compound & case & functional & remark & solution energy (against bulk Cu) [eV] & solution energy (against a free Cu atom) [eV] \\
\hline
Cu interstitial in a-HfSiO$_4$ & q = +2, midgap Fermi level, mean over the most stable site in each supercell & r2SCAN+rVV10 on r2SCAN geometries & not checked against measurements; a learned potential made the glass & 1.78 & -2.35 \\